rhombohedral BaO$_3$Ti, Au$_\text{i}$ by r²SCAN with HSE06 band edges (remark: a lower state may be missing; spin-orbit coupling matters here, and is left out; less sure for a partly filled d or f shell; the host's gap is unsure) -> ε(3+/+) − E$_v$ 2.27 eV, E$_c$ − ε(3+/+) 1.69 eV
gaseous Sn(NEtMe)4, name: tetrakis(ethylmethylamido)tin by G0W0@ωB97X-D3(BJ)//ωB97X-D3(BJ) (remark: not checked against measurements) -> E$_B$ of occupied level 2 (numbered from the HOMO, degenerate levels grouped) 8.0 eV, E$_B$ of occupied level 3 (numbered from the HOMO, degenerate levels grouped) 8.6 eV, E$_B$ of occupied level 4 (numbered from the HOMO, degenerate levels grouped) 10.9 eV, E$_B$ of occupied level 5 (numbered from the HOMO, degenerate levels grouped) 11.3 eV, E$_B$ of occupied level 6 (numbered from the HOMO, degenerate levels grouped) 12.1 eV, E$_B$ of occupied level 7 (numbered from the HOMO, degenerate levels grouped) 12.3 eV
AlN(000$\bar{1}$):H, reaction Mg(C5H5)2(g) + H* → MgC5H5* + C5H6(g) (exchange with a surface group; the molecule's C atom bonds to the surface group's H atom, and the rest of the molecule stays on the surface) at a surface N atom, H on three top atoms in four, 1.00 nm² cell by transition-state theory on HSE06-D3(BJ)//r²SCAN+rVV10 (remark: not checked against measurements; crowded by its periodic images) -> base-10 logarithm of the rate constant (s⁻¹) at 1100 °C, with the adsorbed state as the initial state 8.7, base-10 logarithm of the rate constant (s⁻¹) at 1350 °C, with the adsorbed state as the initial state 9.4, base-10 logarithm of the rate constant (s⁻¹) at 1600 °C, with the adsorbed state as the initial state 10.0
GaN, (Ge$_\text{Ga}$–Ca$_\text{Ga}$) defect complex, charge +1, spin 1/2, about C1 symmetry, nucleus: Ga with 4 N at 1.92 to 1.96 Å, 1.96 Å from the atom with the most spin, the lower in isotropic coupling's size of 2 such by hybrid DFT (HSE06) -> e²qQ/h for ⁶⁹Ga 21.7 MHz, electric field gradient asymmetry parameter 0.40, local spin population from Voronoi analysis -0.008 electrons, s contribution to the site's PAW-sphere spin magnetisation -0.006 electrons, p-orbital spin population in the atom's PAW sphere -0.011 electrons, integrated d spin density inside the atomic PAW sphere 0.008 electrons
ferroelectric LiNbO$_3$, Mn$_\text{Li}$ by r²SCAN with HSE06 band edges (remark: less sure for a partly filled d or f shell; the carriers may be the host's own; a charge may not be stable; the host's gap is unsure; this method missed its lab check) -> ε(5+/4+) − E$_v$ 0.66 eV, E$_c$ − ε(5+/4+) 4.37 eV, ε(4+/3+) − E$_v$ 0.66 eV, E$_c$ − ε(4+/3+) 4.37 eV
amorphous In-Ga-Zn oxide (In:Ga:Zn = 3:1:2), Zn atom (neighbours O at 1.95, 1.96 and 1.96 Å; nearest metal Ga at 2.89 Å; 1.72 Å from the defect) at an O vacancy with one H 3.6 Å away (charge 0; as H on metal; the missing O was bonded to 3 In and 1 Ga; the metals nearest to the vacant site are Zn at 1.7 Å, Ga at 1.8 Å, In at 2.5 Å, Zn at 2.9 Å and Zn at 3.5 Å) by HSE06 on r²SCAN geometries (remark: a learned potential made the glass; this form is never the stable one in HSE06) -> atomic s spin population ρ$_s$ in the PAW sphere 0.038 electrons, p-orbital spin population in the atom's PAW sphere 0.043 electrons, d contribution to the atomic spin moment inside the PAW sphere 0.008 electrons
SiH$_2$I on N(CH$_3$)$_2$-covered, Si-terminated Mo$_3$Si(110) (N(CH$_3$)$_2$ coverage 3.7 nm⁻²), 1.35 nm² cell by rev-vdW-DF2 (remark: this method missed its lab check on clean surfaces; an adsorbed state may be short-lived; the search may have missed a lower arrangement of the layer) -> change in adsorption energy relative to the clean surface (positive = weaker binding) 0.20 eV
gas-phase ion-pair formation e⁻ + Ti(iPr)Cl3 → Ti(iPr)Cl2⁺ + Cl⁻ + e⁻ by CCSD(T)//ωB97X-D3(BJ) (remark: not checked against measurements; some of this molecule's thresholds have a large triples correction) -> thermochemical threshold at 0 K 8.24 eV